1. zinc-blende GaAs (F4̄3m), B–Ga complex (BGa–GaAs), charge -1, spin 1/2, about Cs symmetry, nucleus: As with 4 Ga at 2.46 Å, 8.01 Å from the atom with the most spin, mean of 2 alike: HSE06 (remark: the isotropic part lacks core polarization; in a test radical the isotropic part was over 25% off the all-electron value) ⁷⁵As A-tensor principal value closest to zero 6.43 MHz, ⁷⁵As hyperfine principal component A2 (ordered by magnitude) 6.91 MHz, ⁷⁵As A-tensor principal value A3 (ordered by increasing magnitude) 30.6 MHz
2. argutite (GeO₂), As–As complex (AsGe–AsGe), charge +1, spin 1/2, about C2v symmetry, nucleus: As with 6 O at 1.81 to 1.87 Å, part of the defect, 2.95 Å from the atom with the most spin: HSE06 (remark: this charge is never the stable one; the isotropic part lacks core polarization; in a test radical the isotropic part was over 25% off the all-electron value) ⁷⁵As A-tensor principal value closest to zero 369 MHz, ⁷⁵As hyperfine principal component A2 (ordered by magnitude) 369 MHz, ⁷⁵As A-tensor principal value A3 (ordered by increasing magnitude) 371 MHz